DFT-r2SCAN run on Pd5Bi4 (I4/m) finished: mean net atomic charge of Pd from Bader analysis = -0.34 e, mean net atomic charge of Bi from Bader analysis = 0.43 e
r2SCAN+rVV10 run on BeSiSb2 (I-42d) finished: V_zz at the Sb nucleus = -29.1 ×10²¹ V/m², (V_xx − V_yy)/V_zz at the Sb site = 0.67, magnitude of C_Q(Sb) = 381 MHz, highest pure quadrupole resonance frequency of antimony = 107 MHz